TaRu3B [Pm-3m], neutral Ta-on-Ru antisite, 35-atom cell by r2SCAN → near-Fermi-level density of states (DOS, window half-width ≈ 0.4 eV) 0.398 states/eV per atom
Ba-Cu-Bi compound BaCuBi [P-6m2], Ag dopant on a Cu site, 1 in every 8 substituted by mBEEF → near-Fermi-level density of states (DOS, window half-width ≈ 0.4 eV) 0.209 states/eV per atom
In-Sn-Bi compound In₅Sn₂Bi₄ [P2/m], neutral In vacancy defect (site 3 of 3), 33-atom host supercell by r2SCAN → near-Fermi-level density of states (DOS, window half-width ≈ 0.4 eV) 0.463 states/eV per atom
C38-type MnAlGe, Si dopant on a Mn site, 25% Si doping by HISS → near-Fermi-level density of states (DOS, window half-width ≈ 0.4 eV) 0.235 states/eV per atom, spin polarization P close to the Fermi level 5.81 %, net spin magnetisation per cell 8.549 Bohr magnetons, maximum atom-resolved spin moment 3.548 Bohr magnetons